TaNbN2 [P-6] by r²SCAN -> density of states within about 0.4 eV of the Fermi energy 0.104 states/eV per atom
Ni2PAsS2 [P21] by GGA-PBE -> density of states within about 0.4 eV of the Fermi energy 0.508 states/eV per atom
Ta2W2Ge3Si5 [Pm], +3.6% uniaxial deformation along [001] by GGA-PBEsol -> density of states within about 0.4 eV of the Fermi energy 0.273 states/eV per atom, energy difference ΔE with respect to the unstrained lattice 22.55 meV atom⁻¹, applied uniaxial stress (σ > 0 for tension) 13.20 GPa
HfNb7C2N6 [Pmm2], -2.4% biaxial strain parallel to (100) by r²SCAN -> density of states within about 0.4 eV of the Fermi energy 0.399 states/eV per atom, energy difference ΔE with respect to the unstrained lattice 32.21 meV atom⁻¹, average in-plane normal stress (+ tensile, − compressive) -20.32 GPa
AuAg2Cu2In7 [P2] by r2SCAN+D3(BJ) -> density of states within about 0.4 eV of the Fermi energy 0.349 states/eV per atom
NbWSe4 [P-3m1], -0.8% biaxial strain parallel to (0001) by GFN1-xTB (tight binding) -> density of states within about 0.4 eV of the Fermi energy 0.595 states/eV per atom, energy difference ΔE with respect to the unstrained lattice 1.024 meV atom⁻¹, average in-plane normal stress (+ tensile, − compressive) -1.203 GPa
ZrTiGe2 [Pmmn] by SCAN -> density of states within about 0.4 eV of the Fermi energy 0.415 states/eV per atom
ZrMo3Te8 [Pm], external pressure of 2 GPa by vdW-DF-cx -> density of states within about 0.4 eV of the Fermi energy 0.492 states/eV per atom
HfZrTaN3 [P3m1], external pressure of 10 GPa by GGA-PBE -> density of states within about 0.4 eV of the Fermi energy 0.353 states/eV per atom
L10 PtNi [P4/mmm] by GGA-PBE -> density of states within about 0.4 eV of the Fermi energy 1.740 states/eV per atom
NbWV2O8 [Cmm2], +2.4% (100) biaxial strain, out-of-plane dimension fixed by GGA-PBE -> density of states within about 0.4 eV of the Fermi energy 0.442 states/eV per atom, spin polarization around the Fermi energy 32.15 %, maximum local spin moment 1.754 μ_B
Zr5HfCN5 [P3m1], +1.5% uniaxial deformation along [1-100] by GGA-PBEsol -> density of states within about 0.4 eV of the Fermi energy 0.298 states/eV per atom, energy difference ΔE with respect to the unstrained lattice 2.909 meV atom⁻¹, applied uniaxial stress (σ > 0 for tension) 5.535 GPa
W2MoReS8 [P-6m2] by GFN1-xTB (tight binding) -> density of states within about 0.4 eV of the Fermi energy 0.284 states/eV per atom
PtMn [P4/mmm] by revPBE -> density of states within about 0.4 eV of the Fermi energy 0.544 states/eV per atom, maximum local spin moment 3.509 μ_B [lab value: ordered moment 4.3 μB (for Mn, neutron diffraction)]
MgCdCu2O4 [P3m1] by GGA-PBE -> density of states within about 0.4 eV of the Fermi energy 0.571 states/eV per atom, spin polarization around the Fermi energy -35.35 %, maximum local spin moment 0.478 μ_B
La3RuAl2O9 [Cmmm] by LDA -> density of states within about 0.4 eV of the Fermi energy 0.171 states/eV per atom
Mo6SbSe8 [R-3] by GFN1-xTB (tight binding) -> density of states within about 0.4 eV of the Fermi energy 0.602 states/eV per atom, polycrystalline shear modulus in the Voigt-Reuss-Hill approximation 29.26 GPa, polycrystalline Young's modulus (Hill) 75.32 GPa, stiffness matrix element C11 90.49 GPa, stiffness matrix element C12 36.50 GPa, stiffness matrix element C13 31.25 GPa
WTiRu2O8 [P2/m], +0.75% uniaxial deformation along [001] by GGA-PBEsol -> density of states within about 0.4 eV of the Fermi energy 0.516 states/eV per atom, energy difference ΔE with respect to the unstrained lattice 0.223 meV atom⁻¹, applied uniaxial stress (σ > 0 for tension) 0.907 GPa
B2 MgY [Pm-3m], started as Pmma by WC -> density of states within about 0.4 eV of the Fermi energy 1.047 states/eV per atom
CdNi2O4 [Fd-3m] by LDA -> density of states within about 0.4 eV of the Fermi energy 0.596 states/eV per atom, spin polarization around the Fermi energy 56.11 %, maximum local spin moment 0.657 μ_B
FePtNi6 [Cmcm] by GGA-PBEsol -> density of states within about 0.4 eV of the Fermi energy 1.183 states/eV per atom, spin polarization around the Fermi energy -51.99 %, maximum local spin moment 2.866 μ_B
Ni8Ge3Si5 [Cm], -2.4% uniaxial deformation along [010] by LDA -> density of states within about 0.4 eV of the Fermi energy 0.297 states/eV per atom
Ti3Ta2NbC6 [P3m1], +0.8% biaxial strain in the (0001) plane by GGA-PBEsol -> density of states within about 0.4 eV of the Fermi energy 0.292 states/eV per atom, energy difference ΔE with respect to the unstrained lattice 2.607 meV atom⁻¹, average in-plane normal stress (+ tensile, − compressive) 4.814 GPa
HfZrRe2Si2 [P-62m] by PW91 -> density of states within about 0.4 eV of the Fermi energy 0.261 states/eV per atom